Calculated properties

crystal  space group  system  method  remark  result
gaseous CdMe2  -  name: dimethylcadmium  binary-encounter-Bethe (BEB) theory on G0W0 levels//ωB97X-D3(BJ)  not checked against measurements  electron energy at the peak of the ionization cross section 74 eV
H-terminated Si(100)-(2×1) (one H per dimer atom)  -  band of the bend of CH bonded to two C and Ru (mixed with the C-C stretch of CH bonded to two C and Ru; the 2nd highest in wavenumber of 5 such; 2 modes per cell) at the reacting site after the step Si-H* + Ru(EtCp)(dmpd) → Si-Ru(EtCp)* + Hdmpd (dmpd = 2,4-dimethylpentadienyl), in-plane cell area of 1.2 nm²  GGA-PBEsol  not checked against measurements; the product may have lower forms; rough, from few k-points  infrared intensity (per cell, summed over both in-plane directions) 5.6 km/mol
elementary step cyclo[CH2CH2CH2CH2CH2CH2CH2CH2]* → cyclo[CH2CH2CH2CH2CH2CH2CH2CH]* + H* on the Rh(100) surface  -  -  harmonic transition-state theory on optB88-vdW//rev-vdW-DF2  the same calculation in rev-vdW-DF2 missed its lab check on barriers  log10 of the forward rate constant in s⁻¹ (200 °C) 8.6; log10 of the forward rate constant in s⁻¹ (300 °C) 9.3; log10 of the forward rate constant in s⁻¹ (400 °C) 9.9; log10 of the backward rate constant in s⁻¹ (300 °C, per site at unit coverages) 8.9; log10 of the reaction probability per collision from the gas (300 °C) 0.0
Se on Si's site with added H near the interface of SiO2 on Si(001)  -  3.7 Å into the Si from interface 1  HISS  one site in one model; not checked against measurements  passivation reaction energy (negative if exothermic) exchanging atoms with H2 molecules (Fermi level at mid-gap of Si) -0.46 eV
GeAsSe  Pnna  Au interstitial  r2SCAN+rVV10  this charge state isn't settled  Bader charge of the Au atom (defect charge -2) -0.01 e
Lu-substituted polar orthorhombic HfO2 with Lu on 6.25% of cation sites and 1.56% of the O sites vacant to compensate it  -  (001)-oriented film at 0% epitaxial strain, biaxial, one Hf30Lu2O63 special quasirandom structure, uniform switching through the Pbcm phase, oxygen ions passing through the cation planes  r2SCAN+rVV10  this method missed its lab check; real films switch at far lower fields  intrinsic coercive field from the path's steepest slope (forward) 19.0 MV/cm; intrinsic coercive field from the path's steepest slope (backward) 18.3 MV/cm
reaction AlH3(N(CH3)3)* → AlH2(N(CH3)3)* + H* on Ir(111) precovered with 1.9 hfac per nm²  -  1.61 nm² cell, hfac: hexafluoroacetylacetonate  harmonic transition-state theory on r2SCAN+rVV10//rev-vdW-DF2  the same calculation in rev-vdW-DF2 missed its lab check on clean surfaces' barriers; it may split as it lands; may be too fast, as any rise to the separated fragments isn't counted  log10 of the forward rate constant in s⁻¹ (200 °C) 11.7; log10 of the forward rate constant in s⁻¹ (300 °C) 12.0; log10 of the forward rate constant in s⁻¹ (400 °C) 12.2
clean TiN(100) surface  -  Cl atom (in Cl3Ti; bonded to Ti, and to Ti of the surface; one of 3 alike) of the adsorbed product of the step TiCl4 → TiCl3* + Cl*, 0.86 nm⁻² coverage  RPBE ΔSCF on r2SCAN+rVV10 geometries  its lab check passed, but had no case like this; not fully relaxed in its magnetic state; the product may have lower forms  core-level Cl 2p3/2 binding energy (from the Fermi level, calibrated to one measured line) 199.30 eV